First-principles data

Compound; Space group; Case; Functional; Remark; Result
a Ge dangling bond (backed by three Ge) near the interface of GeO2 on Ge(001); -; 1.5 Å into the Ge from interface 2, total charge 0, reaction: Ge• + HF → Ge-F + H; r2SCAN + harmonic transition-state theory; "one path at one site in one model; the released atom ends up bonded, not free; only H's modes are counted; no tunnelling; not checked against measurements"; "k_f,H/k_f,D at 125 °C 5.0; k_f,H/k_f,D at 400 °C 2.5; deuterium kinetic isotope effect (k_H/k_D) for the backward reaction at 125 °C 2.7; deuterium kinetic isotope effect (k_H/k_D) for the backward reaction at 400 °C 1.9"
hydroxylated β-Ga2O3(010) with a terminal-OH coverage of 5.8 per nm² and a bridging-OH coverage of 5.8 per nm²; -; reaction O-H* + AlCl3 → O-AlCl2* + HCl (first ligand exchange), 1.37 nm² cell; RPBE//r2SCAN+rVV10; not checked against measurements; "E_ads before reaction (negative = bound) -0.99 eV; energy of reaction between isolated reactants and isolated products -0.93 eV; ΔE_rxn from the separated reactants to the separated products, at the most favourable site found -1.42 eV; energy change from separated reactants to products still adsorbed on the surface -1.07 eV; energy needed to release the adsorbed product into the gas phase 0.14 eV"
amorphous In-Ga-Zn-O (In:Ga:Zn = 10:1:1); -; "O atom (bonded to 3 In and 1 Zn; 2.74 Å from the defect) at an O vacancy holding two H (charge 0; as two H on metals; the missing O was bonded to 3 In and 1 Ga; nearest metals Ga at 1.8 Å, In at 2.3 Å, In at 2.4 Å, In at 2.5 Å and In at 3.6 Å)"; DFT-r2SCAN; "not checked against measurements; a learned potential made the glass; includes a lasting rearrangement of the glass; with the core hole its sign may differ"; "initial-state ΔBE(O 1s) vs. the O mean in the defect-free film 0.47 eV; initial-state ΔBE(O 1s) vs. the same atom without the defect 0.00 eV"
hexagonal GaN; -; arsenic–manganese defect pair (As_N–Mn_Ga), charge +2, spin 1, about C3v symmetry, nucleus: Ga with 4 N at 1.91 to 2.01 Å, 2.91 Å from the atom with the most spin, mean of 3 alike; r2SCAN on HSE06 geometries; "the isotropic part lacks core polarization; in a test radical the isotropic part was over 25% off the all-electron value"; "gallium-69 contact hyperfine constant 32.1 MHz; Ga-69 dipolar hyperfine constant A_dip (A∥ = A_iso + 2A_dip) 2.60 MHz"
diamond cubic Si; Fd-3m; substitutional gold adjacent to a vanadium interstitial, charge +1, spin 1/2, about C2v symmetry, nucleus: Si with 4 Si at 2.34 to 2.36 Å, 4.81 Å from the atom with the most spin, mean of 2 alike; DD-PBE0 on HSE06 geometries; "the ground state is unsure; may be spin-contaminated"; site spin magnetisation (Voronoi-cell integration) 0.016 electrons
cubic GaSb; -; manganese interstitial; r2SCAN+rVV10; "the guest may have taken a host atom's site; this charge state isn't settled"; QTAIM charge of the Mn atom with the defect in the -1 charge state 0.52 e
SiH3(NMe2) adsorbed on α-quartz SiO2(0001) with 9.7 F per nm²; -; coverage 0.70 per nm², intact; r2SCAN+rVV10; -; "sum of the net atomic Bader charges over the adsorbate 0.04 e; vacuum-level change caused by the adsorbate -0.04 eV"
CHCOH* → CHCO* + H* on Rh(100); -; -; rev-vdW-DF2; this method missed its lab check; "energy barrier for the surface reaction from the adsorbed initial state 1.06 eV; transition-state energy referenced to the vapour-phase reactant -2.94 eV"
TiSi2O6 in non-crystalline form; -; one Ar atom; transition-state theory on r2SCAN+rVV10; "not checked against measurements; a learned potential made the glass; uncertain by an order of magnitude or more; a real film may be far more permeable"; "5-cell median of log₁₀ permeability at 25 °C in the dilute limit, with permeability in mol·m/(m²·s·Pa) -36.6; 5-cell median of log₁₀ permeability at 200 °C in the dilute limit, with permeability in mol·m/(m²·s·Pa) -28.4; 5-cell median of log₁₀ permeability at 400 °C in the dilute limit, with permeability in mol·m/(m²·s·Pa) -24.2; 5-cell median of log₁₀ permeability at 900 °C in the dilute limit, with permeability in mol·m/(m²·s·Pa) -19.9"
monoclinic HfO2; P21/c; La on Hf's site next to Nb on Hf's site, charge +1, spin 1/2, about C1 symmetry, nucleus: Hf with 7 O at 2.03 to 2.28 Å, 2.21 Å from the atom with the most spin; PBEsol on HSE06 geometries; -; site spin magnetisation (Voronoi-cell integration) 0.005 electrons
V-substituted SiGe (F-43m, 1.56% V occupancy on the Si site, 3.7×10²⁰ cm⁻³); -; ordered alloy, periodic array of neutral dopants, at the undoped r2SCAN lattice, no spin-orbit coupling; LAK on r2SCAN geometries; the same calculation in HSE06 missed its lab check; "theoretical band gap change of the undoped host at the same hole concentration in a jellium background 0.007 eV; hole optical mass in the jellium-doped pure host at equal carrier density 0.314 m_e; bare plasma energy of the undoped host with the same number of holes in jellium 1.27 eV"
the reaction CHNC* → CH* + CN* on Pt(111); -; -; rev-vdW-DF2; not checked against measurements; reaction energy at infinite separation of the adsorbed species -0.40 eV